First-principles data

At the DD-PBE0 on HSE06 geometries level, the tantalum-carbon pair (Ta_Hf–C_O) in monoclinic hafnium(IV) oxide (charge 0, spin 1/2, on the O site with 4 Hf at a mean 2.20 Å, about C1 symmetry, nucleus: O with 4 Hf at 2.14 to 2.23 Å, 2.75 Å from the atom with the most spin) (remark: this charge is never the stable one) shows a ¹⁷O isotropic hyperfine coupling constant of -5.17 MHz, an anisotropic ¹⁷O hyperfine coupling constant b (A∥ = a + 2b) of -3.17 MHz, an e²qQ/h for ¹⁷O of -0.71 MHz and a net unpaired spin inside the atomic Voronoi polyhedron of 0.019 electrons.

According to HSE06 hybrid DFT, the sulfur-copper pair (S_O–Cu_Zn) in zinc monoxide (charge +1, spin 1, about Cs symmetry, nucleus: O with 1 Cu at 1.88 Å and 3 Zn at 1.98 to 2.02 Å, 1.88 Å from the atom with the most spin, mean of 2 alike) has a ¹⁷O isotropic hyperfine coupling constant of -14.4 MHz, an anisotropic ¹⁷O hyperfine coupling constant b (A∥ = a + 2b) of -9.24 MHz, an e²qQ/h for ¹⁷O of -1.70 MHz, a η_EFG of 0.23, a net unpaired spin inside the atomic Voronoi polyhedron of 0.150 electrons and a site-projected net spin of s character (PAW sphere) of 0.004 electrons.

At the PBEsol on HSE06 geometries level, the titanium-fluorine pair (Ti_Hf–F_O) in hafnium(IV) silicate in No. 141 (charge -1, spin 1, about Cs symmetry, nucleus: O with 1 Si at 1.60 Å, 1 Hf at 2.17 Å and 1 Ti at 2.19 Å, 2.19 Å from the atom with the most spin, mean of 2 alike) shows a ¹⁷O isotropic hyperfine coupling constant of 4.80 MHz, an anisotropic ¹⁷O hyperfine coupling constant b (A∥ = a + 2b) of 0.37 MHz, an e²qQ/h for ¹⁷O of -2.51 MHz and a net unpaired spin inside the atomic Voronoi polyhedron of 0.025 electrons.

According to DD-PBE0 on HSE06 geometries, an osmium-for-germanium substitution in rutile germanium(IV) oxide in No. 136 (charge 0, spin 1, about D2h symmetry, nucleus: O with 2 Ge at 1.88 Å and 1 Os at 1.95 Å, 1.95 Å from the atom with the most spin, mean of 2 alike) has a ¹⁷O isotropic hyperfine coupling constant of 1.13 MHz, an anisotropic ¹⁷O hyperfine coupling constant b (A∥ = a + 2b) of -4.87 MHz, an e²qQ/h for ¹⁷O of 7.26 MHz and a net unpaired spin inside the atomic Voronoi polyhedron of 0.094 electrons.

At the r2SCAN on HSE06 geometries level, the silicon-nitrogen pair (Si_Al–N_O) in theta-aluminum(III) oxide in No. 12 (charge +1, spin 1/2, on the Al site with 4 O at a mean 1.77 Å and the O site with 3 Al at a mean 1.79 Å, about C1 symmetry, nucleus: O with 1 Si at 1.64 Å and 2 Al at 1.97 to 1.98 Å, 2.69 Å from the atom with the most spin) (remark: in a test radical the isotropic part was over 25% off the all-electron value) shows a ¹⁷O isotropic hyperfine coupling constant of -3.58 MHz and an anisotropic ¹⁷O hyperfine coupling constant b (A∥ = a + 2b) of -4.34 MHz.

At the HSE06 hybrid DFT level, a technetium-for-titanium substitution in rutile titanium(IV) oxide (charge -1, spin 1, about D2h symmetry, nucleus: O with 3 Ti at 1.92 to 2.02 Å, 3.5 Å from the atom with the most spin, mean of 4 alike) shows a ¹⁷O isotropic hyperfine coupling constant of 0.44 MHz, an anisotropic ¹⁷O hyperfine coupling constant b (A∥ = a + 2b) of -0.15 MHz, an e²qQ/h for ¹⁷O of 1.79 MHz, a η_EFG of 0.84, a net unpaired spin inside the atomic Voronoi polyhedron of -0.001 electrons and a p contribution to the site's PAW-sphere spin magnetisation of -0.001 electrons.

At the PBEsol on HSE06 geometries level, the oxygen-silicon pair (O_i–Si_Zr) in m-zirconium(IV) oxide (charge +1, spin 1/2, about C1 symmetry, nucleus: O with 1 O at 1.32 Å and 2 Zr at 2.24 to 2.55 Å, 1.32 Å from the atom with the most spin) shows a ¹⁷O isotropic hyperfine coupling constant of -11.8 MHz, an anisotropic ¹⁷O hyperfine coupling constant b (A∥ = a + 2b) of -54.2 MHz, an e²qQ/h for ¹⁷O of -14.2 MHz and a net unpaired spin inside the atomic Voronoi polyhedron of 0.318 electrons.

According to HSE06 hybrid DFT, the lithium-iron pair (Li_Ga–Fe_Ga) in beta-gallium sesquioxide (charge -1, spin 2, on the Ga site with 4 O at a mean 1.84 Å and the Ga site with 6 O at a mean 2.00 Å, about C1 symmetry, nucleus: O with 3 Ga at 1.88 to 2.09 Å and 1 Fe at 2.01 Å, 2.01 Å from the atom with the most spin) has a ¹⁷O isotropic hyperfine coupling constant of -9.59 MHz, an anisotropic ¹⁷O hyperfine coupling constant b (A∥ = a + 2b) of -2.03 MHz, an e²qQ/h for ¹⁷O of -2.10 MHz, a η_EFG of 0.86, a net unpaired spin inside the atomic Voronoi polyhedron of 0.042 electrons and a site-projected net spin of s character (PAW sphere) of 0.004 electrons.

At the r2SCAN on HSE06 geometries level, the zinc-germanium pair (Zn_In–Ge_In) in cubic diindium trioxide (charge +1, spin 1/2, on the In site with 6 O at a mean 2.18 Å and the In site with 6 O at a mean 2.19 Å, about C1 symmetry, nucleus: O with 1 Zn at 2.19 Å and 3 In at 2.26 to 2.43 Å, with the most spin) (remark: a lower, rearranged state exists; in a test radical the isotropic part was over 25% off the all-electron value) shows a ¹⁷O isotropic hyperfine coupling constant of -76.1 MHz and an anisotropic ¹⁷O hyperfine coupling constant b (A∥ = a + 2b) of -82.3 MHz.

At the DD-PBE0 on HSE06 geometries level, the iridium interstitial in quartz (silicon(IV) oxide) in No. 154 (charge 0, spin 1/2, about C1 symmetry, nucleus: O with 2 Si at 1.61 to 1.62 Å, 3.37 Å from the atom with the most spin) shows a ¹⁷O isotropic hyperfine coupling constant of -2.99 MHz, an anisotropic ¹⁷O hyperfine coupling constant b (A∥ = a + 2b) of -1.22 MHz, an e²qQ/h for ¹⁷O of -5.57 MHz and a net unpaired spin inside the atomic Voronoi polyhedron of 0.011 electrons.

According to r2SCAN on HSE06 geometries, the tungsten-strontium pair (W_Hf–Sr_Hf) in ordered Hf0.5Zr0.5O2 in No. 7 (polar orthorhombic phase, Hf and Zr in alternate (001) planes, charge -2, spin 1, about C1 symmetry, nucleus: O with 2 Zr at 2.08 to 2.35 Å, 1 W at 2.12 Å and 1 Hf at 2.21 Å, 2.12 Å from the atom with the most spin) (remark: in a test radical the isotropic part was over 25% off the all-electron value) has a ¹⁷O isotropic hyperfine coupling constant of -2.07 MHz and an anisotropic ¹⁷O hyperfine coupling constant b (A∥ = a + 2b) of 1.97 MHz.

According to DD-PBE0 on HSE06 geometries, the nitrogen-indium pair (N_O–In_Sn) in rutile tin(IV) oxide (charge +3, spin 1/2, about C1 symmetry, nucleus: O with 1 N at 1.36 Å and 2 Sn at 2.24 Å, 1.36 Å from the atom with the most spin) has a ¹⁷O isotropic hyperfine coupling constant of -8.12 MHz, an anisotropic ¹⁷O hyperfine coupling constant b (A∥ = a + 2b) of -16.3 MHz, an e²qQ/h for ¹⁷O of -12.4 MHz and a net unpaired spin inside the atomic Voronoi polyhedron of 0.088 electrons.

At the r2SCAN on HSE06 geometries level, a gold-for-titanium substitution in antiferrodistortive strontium titanium trioxide (charge 0, spin 1/2, about C1 symmetry, nucleus: O with 1 Ti at 1.97 Å, 1 Au at 1.99 Å and 3 Sr at 2.59 to 2.91 Å, 1.99 Å from the atom with the most spin) (remark: this charge is never the stable one; some of the distortion may be the host's own; in a test radical the isotropic part was over 25% off the all-electron value) shows a ¹⁷O isotropic hyperfine coupling constant of -13.7 MHz and an anisotropic ¹⁷O hyperfine coupling constant b (A∥ = a + 2b) of -4.10 MHz.

According to PBEsol on HSE06 geometries, the germanium-germanium pair (Ge_La–Ge_La) in A-lanthanum sesquioxide (charge -1, spin 1/2, about C1 symmetry, nucleus: O with 1 Ge at 1.82 Å and 3 La at 2.55 to 2.63 Å, 1.82 Å from the atom with the most spin) (remark: this charge is never the stable one) has a ¹⁷O isotropic hyperfine coupling constant of -42.5 MHz, an anisotropic ¹⁷O hyperfine coupling constant b (A∥ = a + 2b) of -14.3 MHz, an e²qQ/h for ¹⁷O of -4.61 MHz and a net unpaired spin inside the atomic Voronoi polyhedron of 0.094 electrons.

At the r2SCAN on HSE06 geometries level, the lanthanum-fluorine pair (La_Zr–F_O) in zirconium(IV) silicate in No. 141 (charge -1, spin 1/2, about Cs symmetry, nucleus: O with 1 Si at 1.61 Å and 2 Zr at 2.18 to 2.21 Å, 2.21 Å from the atom with the most spin, mean of 2 alike) (remark: this charge is never the stable one; in a test radical the isotropic part was over 25% off the all-electron value) shows a ¹⁷O isotropic hyperfine coupling constant of 2.14 MHz and an anisotropic ¹⁷O hyperfine coupling constant b (A∥ = a + 2b) of -1.26 MHz.

According to r2SCAN on HSE06 geometries, Ge on Mg's site in MgO in Fm-3m (charge +1, spin 1/2, about Oh symmetry, nucleus: O with 1 Ge at 2.08 Å and 5 Mg at 2.13 to 2.15 Å, 2.08 Å from the atom with the most spin, mean of 6 alike) (remark: this charge is never the stable one; in a test radical the isotropic part was over 25% off the all-electron value) has a ¹⁷O isotropic hyperfine coupling constant of -95.4 MHz and an anisotropic ¹⁷O hyperfine coupling constant b (A∥ = a + 2b) of -15.1 MHz.